DFT results

When Ti3Ge (titanium germanide) in Pm-3m, No. 221 is calculated with r2SCAN, the magnetic moment is 0.00 μ_B/atom.
When cubic perovskite KTaO3 is calculated with r2SCAN, the magnetic moment is 0.00 μ_B/atom.
We ran r2SCAN on Ta3MoCo2B4 (tantalum molybdenum cobalt boride) in Pmm2, No. 25 and found that its magnetic moment is 0.00 μ_B/atom.
When PdHf3O8 (palladium hafnium oxide) in P2, No. 3 is calculated with r2SCAN, the magnetic moment is 0.00 μ_B/atom.
When BeZnGa4SnGeP8 in Pmn2_1, No. 31 is calculated with r2SCAN, the magnetic moment is 0.00 μ_B/atom.
We ran r2SCAN on ZrNb2AlC2 (zirconium niobium aluminum carbide) in Cmcm, No. 63 and found that its magnetic moment is 0.00 μ_B/atom.
We ran r2SCAN on Ti2MoB2 (titanium molybdenum boride) in P4/mbm, No. 127 and found that its magnetic moment is 0.00 μ_B/atom.
When SrCdAsF in P4/nmm, No. 129 is calculated with r²SCAN+rVV10, the magnetic moment is 0.00 μ_B/atom.
We ran r2SCAN on Ti19Si8 (titanium silicide) in Cmmm, No. 65 and found that its magnetic moment is 0.01 μ_B/atom.
We ran r2SCAN on intermetallic Sc5Co2Bi in P4/mmm, No. 123 and found that its magnetic moment is 0.37 μ_B/atom.
We ran r2SCAN on Ta5WC3 (tantalum tungsten carbide) in P3m1, No. 156 and found that its magnetic moment is 0.00 μ_B/atom.
When YPaC3 (yttrium protactinium carbide) in P4/mmm, No. 123 is calculated with r2SCAN, the magnetic moment is 0.00 μ_B/atom.